Calculated properties

[HSEsol] ScV2B6 (P6/mmm), P6/mmm configuration, 42% heteroatomic pairs (remark: doubtful: it includes the strain energy of another functional's geometry): energy relative to the P6/mmm ordering with 50% unlike pairs = -18.24 meV/atom
[DFT-LDA] ZnAl2B6 (P6/mmm), P6/mmm configuration, 42% heteroatomic pairs (remark: doubtful: it includes the strain energy of another functional's geometry): energy relative to the P6/mmm ordering with 50% unlike pairs = -1.689 meV/atom